At the rev-vdW-DF2//r2SCAN+rVV10 level, the reaction [C6H5N]H* + HfCl4 → [C6H5N]HfCl3* + HCl at a full inhibitor layer of aniline (bound by aniline + OH* → C6H6N* + H2O; 3.6 per nm²) on w-CoO(0001) with a bridging OH density of 5.7 × 10¹⁴ cm⁻² (Co native oxide model) (1.40 nm² cell) (remark: not checked against measurements; other bonds change too; this method nearly closes the oxide's gap) shows a ΔE$_{rxn}$ (separated reactants → separated products) of 1.73 eV.